Calculated properties

| crystal | space group | system | measured | functional | remark | result |
|---|---|---|---|---|---|---|
| Hf6FeSe2 (hafnium iron selenide) | No. 157 | Cl_Se, 1 in 6 | - | DFT-PBEsol | - | density of states within about 0.4 eV of the Fermi energy 0.700 states/eV per atom |
| Ga5AlP4As2 | Cm | - | - | DFT (r2SCAN) | - | heat of formation -0.53 eV/atom |
| Sb2S3 | No. 11 | - | - | r²SCAN+D3(BJ) | - | hole conductivity effective mass (directional harmonic mean) 0.276 m₀ |
| Ra2VNbO6 | I4/mmm | La substituting for Ra, 1 in 6 | - | hybrid DFT (HSE06) | not the ground state | net spin magnetic moment per cell 6.986 μ_B; maximum local spin moment 1.854 μ_B |
| Cu3AgCd2I8 (copper silver cadmium iodide) | No. 5 | - | - | GFN1-xTB (tight binding) | - | hole conductivity effective mass (directional harmonic mean) 0.850 m₀; enthalpy of mixing ΔH_mix from the I-42m end members Ag2CdI4 and Cu2CdI4 -2.551 meV per atom |
| La2SeS3 | Imm2 | - | - | DFT (r2SCAN) | - | heat of formation -2.11 eV/atom |
| TiFe2Zn20 | Fd-3m | - | - | hybrid DFT (HSE06) | - | theoretical band gap 0.00 eV |
| Cs2GeF2Cl4 | No. 139 | - | - | DFT (r2SCAN) | - | a-axis length 7.055 Å; unit-cell parameter c 10.29 Å |
| GdCu2Ge2 (gadolinium copper germanide) | No. 139 | (1 0 0)-oriented surface, 8.1 Å film | - | hybrid DFT (HSE06) | - | magnetic moment per atom 1.48 μB per atom |
| CsCo2S2 | I4/mmm | (101) surface, 3.6 Å film | - | DFT-PBEsol | - | electron work function 4.05 eV |
| RbKMg2BiSb | No. 44 | - | - | hybrid DFT (HSE06) | - | theoretical band gap 1.37 eV |
| Mg6S5Se | No. 12 | - | - | HSE12s | - | theoretical E_g (direct) 3.683 eV; hole conductivity effective mass (directional harmonic mean) 0.477 m₀ |
| Ca2RhPt3Sn4 | P-4m2 | - | - | DFT (r2SCAN) | - | a-axis length 4.430 Å; unit-cell parameter c 11.13 Å |
| Ca4Al6O13 | I-43m | - | - | SCAN+rVV10 | - | theoretical widest band gap in the vicinity of the Fermi level 4.320 eV; theoretical ε(lowest unoccupied) − ε(highest occupied) 4.320 eV |
| Sr-Ca-Pt compound SrCa3Pt | No. 221 | Sr_Pt×, 40-atom cell, from the pure elements | - | hybrid DFT (HSE06) | doubtful: it includes the strain energy of another functional's geometry | formation energy E_f 5.18 eV |
| K5AuCl4 | C2/m | - | - | DFT-PBEsol | - | bulk modulus B 17 GPa |
| CoNiSi | Pnma | (001) surface, 7.0 Å film | - | DFT (LDA) | doubtful: it includes the strain energy of another functional's geometry | surface energy σ 2.75 J/m^2 |
| Ti2Cr2C3N | R-3m | - | - | SevenNet-l3i5 (machine-learned potential) | - | bulk modulus B 266 GPa |
| Ta3NbMoS10 | Cm | Se substituting for S (site 7 of 10), 1 in 30 | - | optB86b-vdW | doubtful: the average over energy may be far from the value at the Fermi level itself, and can even change the other way | density of states within about 0.4 eV of the Fermi energy 0.538 states/eV per atom |
| Cd3HgTe4 | I-42m | Sb substituting for Te, 1 in 16 | Cd0.75Hg0.25Te (alloy, F-43m): optical gap = 1.03 eV (film, electrodeposited, annealed at 300 C, optical absorption) | hybrid DFT (HSE06) | - | theoretical widest band gap in the vicinity of the Fermi level 0.916 eV; theoretical ε(lowest unoccupied) − ε(highest occupied) 0.000 eV |
| La3Sc2Ge3 (lanthanum scandium germanide) | No. 193 | N_i×, 32-atom cell, from the pure elements | - | hybrid DFT (HSE06) | doubtful: it includes the strain energy of another functional's geometry | formation energy E_f -2.87 eV |
| NaP (sodium phosphide) | - | (001)-oriented film, about 10 Å thick, with Cs for the outermost Na | - | HSEsol | - | theoretical E_g (direct) 0.812 eV |
| Li-Ni-Au compound Li2Ni13Au5 | No. 82 | far pair | - | DFT-PBEsol | - | density of states within about 0.4 eV of the Fermi energy 1.318 states/eV per atom; spin polarization ratio near the Fermi energy -49.29 %; net spin magnetic moment per cell 6.095 μ_B; maximum local spin moment 0.498 μ_B; pair binding energy (negative = bound) 0.112 eV |
| Zr2CoGe (zirconium cobalt germanide) | No. 11 | (0 0 1)-oriented surface, 20.6 Å film | - | vdW-DF-cx | - | density of states within about 0.2 eV of the Fermi energy 0.933 states/eV per atom |
| AcFI2 | - | Te substituting for I in a sheet, 1 in 18 | - | HISS | - | E_vac − E_CBM 5.48 eV |
| V-W-Mo compound VW8Mo4 | No. 166 | (10-11)-oriented surface, 11.4 Å film | - | hybrid DFT (HSE06) | doubtful: it includes the strain energy of another functional's geometry | surface energy σ 3.93 J/m^2 |
| Sr3Ga3Ge2NbO14 | No. 150 | Co_Ga, 1 in 6 | - | hybrid DFT (HSE06) | - | a-axis length 8.392 Å; unit-cell parameter c 5.125 Å; ⟨d⟩ from the doped site to its 4 NNs 1.879 Å; ΔV/V (per-atom volumes) -0.108 % |
| Ti-Ir compound TiIr8 | No. 139 | (1 1 0)-oriented surface, 17.2 Å film | - | DFT-PBEsol | - | surface energy σ 3.14 J/m^2 |
| Sr4TiRuO8 | Cmmm | - | - | DFT (LDA) | doubtful: it includes the strain energy of another functional's geometry | enthalpy of mixing ΔH_mix from the I4/mmm end members Sr2TiO4 and Sr2RuO4 7.861 meV per atom |
| Hf4SiN3 | No. 194 | S_N (site 1 of 2), 1 in 18 | - | r²SCAN-L | doubtful: the k-mesh, or the interpolation on it, may be too coarse | density of states within about 0.4 eV of the Fermi energy 0.371 states/eV per atom |
| Ni2Si (nickel silicide) | No. 189 | In_Si (11-fold site), 1 in 9 | - | r²SCAN+rVV10 | doubtful: the average over energy may be far from the value at the Fermi level itself, and can even change the other way | density of states within about 0.4 eV of the Fermi energy 0.405 states/eV per atom |
| Ge7S2Se4Te | R3m | Cl substituting for Te, 1 in 4 | - | DFT (r2SCAN) | - | substitution energy -0.05 eV |